DFT results

Crystal  Space group  System  Functional  Remark  Density of states N(E) averaged over approximately E_F ± 0.4 eV [states/eV per atom]
Sc3Si5  P31m  Ge substituting for Si (6-fold site), 1 in 15  HSE06 hybrid DFT  -  0.312
Ge5Si4C  Imm2, #44  gallium dopant on a silicon site (site 1 of 4), 1 in 20  GFN1-xTB (tight binding)  doubtful: this method may have relaxed the cell to another structure than the given one  0.191
Au4AgGa  P2/m, #10  -  GAM  -  0.283
ordered CuTe0.5S0.5  P21, #4  -  WC  -  0.251
Ti4GaGe7  C2, #5  neutral germanium vacancy (site 2 of 5), 48-atom cell  r2SCAN meta-GGA  -  0.365
ScInZnN  Cmcm  -  WC  -  0.295
WZnAl2  I4/mmm, #139  -  r2SCAN meta-GGA  -  0.077
Ga3Bi  P63/mmc  Sb substituting for Bi, 1 in 6  DFT (PBEsol)  doubtful  0.423